First-principles data

Within PBE, tetragonal La2CdO2Se2 (space group P42/nmc) is found to have a ρ of 6.09 g/cm³, an E_hull (compound itself excluded from the hull) of 2 meV atom⁻¹ and a cohesive energy (E_coh) of 5.35 eV atom⁻¹. Measurements on it find a density of 6.256 g/cm³ (tetragonal, calculated from lattice parameters).
monoclinic TiTaH (space group P2) was studied in r2SCAN, where its ρ equals 10.10 g/cm³, its E_hull (compound itself excluded from the hull) equals 96 meV atom⁻¹, its cohesive energy (E_coh) equals 5.18 eV atom⁻¹ and its DOS at EF equals 0.72 per eV per atom.
Within r2SCAN, hexagonal Zr5BeSb3 (space group P63/mcm) is found to have a ρ of 7.51 g/cm³, a cohesive energy (E_coh) of 5.23 eV atom⁻¹ and a DOS at EF of 0.377 per eV per atom.
hexagonal Sr2AlSbO6 (space group P63mc) was studied in r2SCAN, where its ρ equals 5.54 g/cm³, its E_hull (compound itself excluded from the hull) equals 71 meV atom⁻¹ and its cohesive energy (E_coh) equals 5.39 eV atom⁻¹.
Within r²SCAN+rVV10, tetragonal MgCrSb (space group P4/nmm) is found to have a ρ of 5.26 g/cm³, a cohesive energy (E_coh) of 3.06 eV atom⁻¹ and a DOS at EF of 0.075 per eV per atom.
tetrarooseveltite (BiAsO4) was studied in r²SCAN+rVV10, where its ρ equals 7.68 g/cm³, its E_hull (compound itself excluded from the hull) equals -147 meV atom⁻¹ and its cohesive energy (E_coh) equals 4.33 eV atom⁻¹. Measurements on it find a density of 7.64 g/cm³ (tetrarooseveltite, scheelite type, from X-ray cell).
Rh2UO6 (space group P42/mnm) was studied in PBEsol, where its ρ equals 8.56 g/cm³.
cubic Fe3Zn (space group Pm-3m) was studied in r2SCAN, where its ρ equals 8.00 g/cm³, its E_hull (compound itself excluded from the hull) equals 25 meV atom⁻¹, its cohesive energy (E_coh) equals 3.85 eV atom⁻¹ and its DOS at EF equals 0.67 per eV per atom.
Within r2SCAN, hexagonal Sc2O2Se (space group P63/mmc) is found to have a ρ of 4.66 g/cm³, an E_hull (compound itself excluded from the hull) of 0 meV atom⁻¹ and a cohesive energy (E_coh) of 6.48 eV atom⁻¹.
rhombohedral Pd3Pb2S2 (space group R-3m) was studied in PBEsol, where its ρ equals 9.41 g/cm³ and its DOS at EF equals 0.30 per eV per atom. Measurements on Pd3Pb2S2 (laflammeite, monoclinic) find a density of 9.41 g/cm³ (natural mineral, calculated from X-ray cell).
Within r2SCAN, Mn3ZnN antiperovskite is found to have a ρ of 6.62 g/cm³, an E_hull (compound itself excluded from the hull) of -34 meV atom⁻¹, a cohesive energy (E_coh) of 3.56 eV atom⁻¹ and a DOS at EF of 0.37 per eV per atom.
Within r2SCAN, SrHg(SeO3)2 (space group P21/c) is found to have a ρ of 5.22 g/cm³, an E_hull (compound itself excluded from the hull) of 35 meV atom⁻¹ and a cohesive energy (E_coh) of 3.78 eV atom⁻¹.
orthorhombic Na(NH3)NH2 (space group Pmn21) was studied in r2SCAN, where its ρ equals 1.29 g/cm³, its E_hull (compound itself excluded from the hull) equals 12 meV atom⁻¹ and its cohesive energy (E_coh) equals 3.16 eV atom⁻¹.
Within PBE, TlI (space group Cmcm) is found to have a ρ of 6.48 g/cm³, an E_hull (compound itself excluded from the hull) of 23 meV atom⁻¹ and a cohesive energy (E_coh) of 2.32 eV atom⁻¹. In experiments on TlI (Cmcm), the density is 7.1 g/cm³ (yellow rhombic) and the cohesive energy is 2.1 eV per atom.
Within r²SCAN+rVV10, monoclinic TlP6Cl (space group Pc) is found to have a ρ of 3.75 g/cm³ and a cohesive energy (E_coh) of 3.36 eV atom⁻¹.
Within r2SCAN, hexagonal La3AsTe2 (space group P63/mmc) is found to have a ρ of 6.32 g/cm³ and a cohesive energy (E_coh) of 5.06 eV atom⁻¹.